Calculated properties

Q: What does GGA-PBEsol give for Al₂TeSe₄ (I4/m)?
A: The hole mass (harmonic mean over directions) is 0.869 m_e, the shear modulus (Hill average) is 22.02 GPa, the Young's modulus (Hill average) is 50.58 GPa, the elastic constant C11 is 51.58 GPa and the elastic constant C12 is -4.35 GPa.

Q: What does r²SCAN give for PbGeSi4 (P3m1)?
A: The formation energy is 0.22 eV per atom.

Q: What does GGA-PBEsol give for Ti3Pd5 (P4/mmm) (+1.6% biaxial strain in the (110) plane, other dimensions held)?
A: The density of states within about 0.2 eV of the Fermi level is 0.706 states/eV per atom, the energy relative to the unstrained cell is 9.957 meV/atom and the mean in-plane stress, positive in tension is 6.258 GPa.

Task: estimate the SevenNet-l3i5 (machine-learned potential) result for Ga3Al2N4Sb (R3m).
Answer: bulk modulus 106 GPa

Q: What does GGA-PBEsol give for NbWMoSi₆ (niobium tungsten molybdenum silicide) (Fmm2) (remark: without LO-TO splitting)?
A: The highest zone-center phonon frequency is 413 cm⁻¹.

Q: What does GGA-PBEsol give for LuNbS₄ (lutetium niobium sulfide) (I4₁/a)?
A: The mean electron effective mass is 0.86 electron masses.

Task: estimate the PET-OMat-S (machine-learned potential) result for SrAuSi (strontium gold silicide) (P6₃/mmc).
Answer: elastic constant C44 25.25 GPa, Poisson's ratio (Hill average) 0.296, longitudinal speed of sound in a polycrystal 3.769 km/s, transverse speed of sound in a polycrystal 2.029 km/s and elastic Debye temperature 231.0 K

Q: What does GGA-PBEsol give for Ir4Fe (R-3m)?
A: The bulk modulus is 332 GPa.

Q: What does r2SCAN+rVV10 give for GeAs₂Te₄ (R3̄m) (+2.4% equibiaxial strain in (0001))?
A: The mean in-plane stress, positive in tension is 2.125 GPa.

Task: estimate the SCAN result for GaAl₂As₂Bi (Cm).
Answer: calculated band gap 0.45 eV

Q: What does r²SCAN give for Sc₃SbS₃ (Cm) (remark: without LO-TO splitting)?
A: The highest zone-center phonon frequency is 401 cm⁻¹.

Task: estimate the LDA result for Co4AlIn2Ge (Pmmm) (+3% biaxial strain in the (001) plane).
Answer: density of states within about 0.2 eV of the Fermi level 0.580 states/eV per atom, spin polarisation near the Fermi level 21.52 % and largest spin moment on one atom 0.620 μB